Calculated properties

At the ωB97X-D3(BJ) level, the abstraction reaction MoOCl3 + SiCl3 → MoOCl2 + SiCl4 in the gas phase shows a ΔS‡ for the triplet channel referenced to the isolated reactants (T = 298 K, p = 1 bar) of -196.0 J/(mol K) and a ΔZPVE from separated reactants to the transition state on the triplet PES of 4.1 kJ mol⁻¹. According to ωB97X-D3(BJ), the gas-phase protolysis Rh(MeCp)(chd) + PH3 → Rh(PH2)(chd) + MeCpH (MeCpH: 1-methylcyclopentadiene, chd: 1,3-cyclohexadiene) has a ΔS‡ (298 K, 1 bar, singlet path, vs. separated reactants) of -151.4 J/(mol K) and a zero-point energy of the singlet transition state relative to the separated reactants of -3.2 kJ mol⁻¹. At the ωB97X-D3(BJ) level, gas-phase protolytic ligand exchange between SnCl4 and (CH3)3CNH2 forming Sn((CH3)3CNH)Cl3 and HCl shows a ΔS‡ (298 K, 1 bar, singlet path, vs. separated reactants) of -166.4 J/(mol K) and a zero-point energy of the singlet transition state relative to the separated reactants of -9.5 kJ mol⁻¹. At the ωB97X-D3(BJ) level, the bimolecular oxidative-addition reaction between Pt(CH3)2(CO)(g) and CH3OH(g) producing PtH(CH3O)(CH3)2(CO)(g) shows a ΔS‡ (298 K, 1 bar, singlet path, vs. separated reactants) of -171.9 J/(mol K) and a zero-point energy of the singlet transition state relative to the separated reactants of -5.0 kJ mol⁻¹. At the ωB97X-D3(BJ) level, gas-phase protolytic ligand exchange between Al(CH3)2Cl and CH3C(O)OH forming Al(CH3C(O)O)(CH3)Cl and CH4 shows a ΔS‡ (298 K, 1 bar, singlet path, vs. separated reactants) of -189.7 J/(mol K) and a zero-point energy of the singlet transition state relative to the separated reactants of -3.2 kJ mol⁻¹. According to ωB97X-D3(BJ), the gas-phase protolysis Pt(acac)2 + (CH3)3CNH2 → Pt((CH3)3CNH)(acac) + Hacac (Hacac: acetylacetone (enol), acac: acetylacetonate) has a ΔS‡ (298 K, 1 bar, singlet path, vs. separated reactants) of -178.6 J/(mol K) and a zero-point energy of the singlet transition state relative to the separated reactants of 0.3 kJ mol⁻¹. According to ωB97X-D3(BJ), the SiH3N(CH2)(CH3) + OH abstraction channel of the gas-phase O + SiH3N(CH3)2 reaction has a ΔS‡ for the triplet channel referenced to the isolated reactants (T = 298 K, p = 1 bar) of -110.9 J/(mol K) and a ΔZPVE from separated reactants to the transition state on the triplet PES of -5.8 kJ mol⁻¹. At the ωB97X-D3(BJ) level, the gas-phase ligand exchange Al(CH3CH(CH3)O)(CH3)2 + GeH4 → AlH(CH3CH(CH3)O)(CH3) + GeH3CH3 shows a ΔS‡ (298 K, 1 bar, singlet path, vs. separated reactants) of -180.1 J/(mol K) and a zero-point energy of the singlet transition state relative to the separated reactants of 10.2 kJ mol⁻¹. According to ωB97X-D3(BJ), the gas-phase protolysis Hf(N(CH3)2)3Cp + CH3OH → Hf(N(CH3)2)3(CH3O) + CpH has a ΔS‡ (298 K, 1 bar, singlet path, vs. separated reactants) of -169.7 J/(mol K) and a zero-point energy of the singlet transition state relative to the separated reactants of -10.4 kJ mol⁻¹. According to ωB97X-D3(BJ), the gas-phase abstraction SiH(CH3)3 + NH2 → SiH(CH2)(CH3)2 + NH3 has a doublet TS entropy relative to isolated reactants (T = 298 K, p = 1 bar) of -129.0 J/(mol K) and a ΔE_ZPE (doublet TS minus separated reactants) of -2.5 kJ mol⁻¹. According to ωB97X-D3(BJ), the gas-phase ligand exchange NiH(tmeda)Cl + BH3 → NiH2(tmeda) + BH2Cl (tmeda: tetramethylethylenediamine) (remark: a ground state's spin is unsure) has a ΔS‡ (298 K, 1 bar, singlet path, vs. separated reactants) of -163.9 J/(mol K) and a zero-point energy of the singlet transition state relative to the separated reactants of 10.8 kJ mol⁻¹. At the ωB97X-D3(BJ) level, the gas-phase protolysis Si(CH3)3(N(CH3)2) + CH3C(O)OH → Si(CH3)3(OC(CH3)(O)) + HN(CH3)2 shows a ΔS‡ (298 K, 1 bar, singlet path, vs. separated reactants) of -202.6 J/(mol K) and a zero-point energy of the singlet transition state relative to the separated reactants of 12.0 kJ mol⁻¹. According to ωB97X-D3(BJ), the gas-phase protolysis Ni(CH2CHCH2)Cp + CH3CH(CH3)OH → Ni(CH3CH(CH3)O)Cp + CH3CHCH2 (remark: spin-contaminated) has a ΔS‡ (298 K, 1 bar, singlet path, vs. separated reactants) of -184.8 J/(mol K) and a zero-point energy of the singlet transition state relative to the separated reactants of -9.0 kJ mol⁻¹. According to ωB97X-D3(BJ), the (EtCp)Rh(CO)2 + HBr gas-phase protolysis to RhBr(CO)2 + EtCpH (EtCpH: 1-ethylcyclopentadiene) has a ΔS‡ (298 K, 1 bar, singlet path, vs. separated reactants) of -149.3 J/(mol K) and a zero-point energy of the singlet transition state relative to the separated reactants of -1.6 kJ mol⁻¹. At the ωB97X-D3(BJ) level, the gas-phase oxidative addition Pt(CH3)2(CO)2 + SiH2Cl2 → Pt(SiH2Cl)(CH3)2Cl(CO)2 shows a ΔS‡ (298 K, 1 bar, singlet path, vs. separated reactants) of -189.1 J/(mol K) and a zero-point energy of the singlet transition state relative to the separated reactants of 4.3 kJ mol⁻¹. According to ωB97X-D3(BJ), the gas-phase oxidative addition Ru(chd)(CO)2 + HF → RuH(chd)F(CO)2 (chd: 1,3-cyclohexadiene) has a ΔS‡ (298 K, 1 bar, singlet path, vs. separated reactants) of -140.3 J/(mol K) and a zero-point energy of the singlet transition state relative to the separated reactants of -2.9 kJ mol⁻¹.